| Formula | Symmetry | Theory | Result |
|---|---|---|---|
| KCdAsO4 | R-3 | DFT-r2SCAN | electron mass (in the ab plane) 0.38 m_e; electron mass (along c) 0.77 m_e |
| MnHf4S8 | R-3m | DFT-r2SCAN | largest spin moment within a sphere 4.25 μB |
| In3PS3 | Pmn21, #31 | r²SCAN+rVV10 | bulk modulus 33 GPa |
| ScZnGaSn | Pmmm | DFT-r2SCAN | quadrupole coupling size (Zn) 7.40 MHz; highest NQR line (Zn) 2.21 MHz; field gradient Vzz (Ga) 7.44 ×10²¹ V/m²; field gradient's asymmetry (Ga) 0.58; quadrupole coupling size (Ga) 30.8 MHz; highest NQR line (Ga) 16.2 MHz |
| Y8SiBi5 | I-4, #82 | r²SCAN+rVV10 | field gradient Vzz (Si) 2.24 ×10²¹ V/m²; field gradient's asymmetry (Si) 0.00 |
| Mg15V | P-6m2 | DFT-r2SCAN | states at the Fermi level per eV per atom of its element (V 3d) 0.69 |
| RbKZnF4 | I4mm | DFT-r2SCAN | distance to the next valence band 0.13 eV |
| defect chalcopyrite zinc gallium telluride | - | r²SCAN shifted to the HSE06 gap with spin–orbit coupling | computed onset above band gap 0.38 eV; onset of direct absorption at 10 per μm 2.45 eV; direct absorption at 589 nm 1.4 per μm; efficiency of an ideal solar cell 0.5 μm thick by direct absorption 20.3 % |
| NaPbScF6 | P-31c, #163 | DFT-r2SCAN | electron density of states mass 1.1 m_e; effective density of conduction states at 300 K 2.7e+19 per cm³; distance to the next conduction band 0.50 eV; hole mass 1.4 m_e; hole density of states mass 1.3 m_e; effective density of valence states at 300 K 3.8e+19 per cm³ |
| Rb2CaThSe4 | P2/m | r²SCAN+rVV10 shifted to the HSE06 gap | onset of direct absorption at 1 per μm 3.35 eV; computed onset above band gap 0.59 eV; onset of direct absorption at 10 per μm 3.66 eV; direct absorption at 589 nm 0.00 per μm; efficiency of an ideal solar cell 0.5 μm thick by direct absorption 2.5 % |
| Sr4Mg3Zn | P4/mmm, #123 | DFT-r2SCAN | plasma frequency 4.15 eV; rms Fermi velocity 5.39 ×10⁵ m/s; resistivity times mean free path 16.9 ×10⁻¹⁶ Ω m²; lowest plasma frequency 4.15 eV; highest plasma frequency 4.16 eV; resistivity times mean free path along best axis 16.6 ×10⁻¹⁶ Ω m² |
| Ti2S3 | P21/m | DFT-r2SCAN | electrons per atom (filled shells, Ti 3d) 2.8; band centre from the Fermi level (filled shells, Ti 3d) -3.13 eV; electrons per atom (filled shells, S 3p) 4.6; band centre from the Fermi level (filled shells, S 3p) -4.19 eV |